Computed values

GaAlNSb [Pmc21], on the lattice of GaAlNAs by HSE06 -> theoretical bandgap 0.00 eV
GaAl₄P₅ [I4̄m2, tetragonal], (001) biaxial strain, ε = -1% by HSE06 -> theoretical bandgap 2.30 eV
LiMgAs [F4̄3m, cubic] by GW (G0W0@PBE) -> theoretical bandgap 2.04 eV
Ga₂SiTe [P3m1, trigonal] by PBE+D4 -> theoretical bandgap 0.00 eV
CdHgZn₂Te₄ [I4̄, tetragonal], +2.25% strain along [110], no Poisson relaxation by HSE06@PBE -> theoretical bandgap 1.21 eV
Sc2AlN3 [P-3m1], +2% uniaxial strain along [11-20], other dimensions held by WC -> theoretical bandgap 0.21 eV
HCdOF [P63mc] by HSE06@PBE -> theoretical bandgap 3.82 eV
BN [F-43m], +3% biaxial strain in the (111) plane by B3LYP -> theoretical bandgap 6.39 eV; vs measured: unstrained BN (cubic (c-BN), F-43m): band gap = 6.35 eV